First-principles data

We ran DFT-HSE06 on a C dangling bond with three Si neighbors and an added F atom near the polar 4H-SiC/SiO$_{2}$ interface in model 3 (0.9 Å into the 4H-SiC from interface 2, the C face, (000-1), of 4H-SiC against SiO2) (remark: one site in one model; shallow levels aren't counted; a lower structure may be missing) and found that its stable charge state across the 4H-SiC band gap is 0.00 e.